DFT results

1. CaSeO3 (space group P21/c), In substituting for Se, 1 in 8: r2SCAN substitutional energy 1.4 eV
2. Na2Li2CaBi2 (space group R-3m), substitutional Sn impurity at the Bi site (SnBi), 1/8 substitution: PBEsol substitutional energy 1.0 eV
3. Cd2Zn2S3Te (space group P3m1), P substituting for Te (next to 1 Cd and 3 Zn), 1 in 6: PBEsol substitutional energy 0.6 eV
4. MgRhPdZn (space group F-43m), substitutional Cd impurity at the Mg site (CdMg), 1/8 substitution: BEEF-vdW substitutional energy 1.0 eV
5. InGa7N8 (space group Pm), substitutional Mg impurity at the Ga site (MgGa) (site 2 of 7), 1/14 substitution: PET-OMAD-S (machine-learned potential) substitutional energy 0.5 eV
6. MgHf2Pd9 (space group P4/mmm), Li substituting for Pd (site 2 of 4), 1 in 18: MACE-MPA-0 (machine-learned potential) substitutional energy 0.9 eV
7. V5W4 (space group P-3m1), Nb substituting for W (next to 8 V), 1 in 16: PBEsol substitutional energy 0.4 eV
8. RhPtSi (space group F-43m), substitutional Zn impurity at the Pt site (ZnPt), 1/8 substitution: PET-OMat-S (machine-learned potential) substitutional energy 1.1 eV
9. stannite-type Cu2HgSiTe4, substitutional Ge impurity at the Si site (GeSi), 1/5 substitution: SevenNet-l3i5 (machine-learned potential) substitutional energy 0.0 eV
10. YRuIrB2 (space group I-4m2), substitutional Ni impurity at the Ru site (NiRu), 1/5 substitution: PBEsol substitutional energy 0.0 eV
11. Ta2AlC MAX phase (space group P6_3/mmc), substitutional Cd impurity at the Al site (CdAl), 1/8 substitution: SevenNet-0 (machine-learned potential) substitutional energy 1.1 eV
12. Cr3Mn3Te8 (space group R-3m), substitutional Fe impurity at the Mn site (FeMn) (6-fold site), 1/6 substitution: PET-OMat-S (machine-learned potential) substitutional energy 0.8 eV
13. TiMoSi (space group P31m), Nb substituting for Ti, 1 in 9: r2SCAN substitutional energy 0.1 eV
14. Zn5SSe2Te2 (space group I-4m2), substitutional Au impurity at the Zn site (AuZn) (next to 4 Te), 1/15 substitution: PBEsol substitutional energy 1.3 eV
15. NbIr3 (space group Pm-3m), substitutional Zn impurity at the Nb site (ZnNb), 1/8 substitution: HSE06 (remark: doubtful) substitutional energy 2.5 eV
16. TaMn2Ga (space group Fm-3m), substitutional Ti impurity at the Ta site (TiTa), 1/8 substitution: PET-OMat-S (machine-learned potential) substitutional energy -0.3 eV
17. Hg2GeSe4 (space group I-4), substitutional Li impurity at the Hg site (LiHg) (site 2 of 2), 1/10 substitution: r2SCAN substitutional energy -0.9 eV
18. CaGeP2O8 (space group C2/c), Bi substituting for Ge, 1 in 4: HSE06 substitutional energy 3.8 eV
19. Ba3La4O9 (space group R3), substitutional S impurity at the O site (SO) (site 3 of 3), 1/18 substitution: r2SCAN+D3(BJ)-ATM (remark: doubtful: it includes the strain energy of another functional's geometry) substitutional energy 1.6 eV
20. 2H-YCuO2, substitutional Pb impurity at the Cu site (PbCu), 1/8 substitution: mBEEF (remark: doubtful: it includes the strain energy of another functional's geometry) substitutional energy 1.8 eV
21. Sr2Pt6BSb (space group R-3m), substitutional Al impurity at the B site (AlB), 1/4 substitution: BEEF-vdW (remark: doubtful: it includes the strain energy of another functional's geometry) substitutional energy 0.5 eV
22. TiMnO4 (space group P2_1/c), substitutional S impurity at the O site (SO) (next to 1 Mn and 2 Ti), 1/24 substitution: r2SCAN substitutional energy 4.7 eV
23. SrPt4P6 (space group C2/c), substitutional As impurity at the P site (AsP) (site 3 of 3), 1/24 substitution: LDA (remark: doubtful: it includes the strain energy of another functional's geometry) substitutional energy 0.5 eV
24. Hf2TiTaN (space group P4/mmm), substitutional Zr impurity at the Hf site (ZrHf), 1/12 substitution: SevenNet-0 (machine-learned potential) substitutional energy 0.1 eV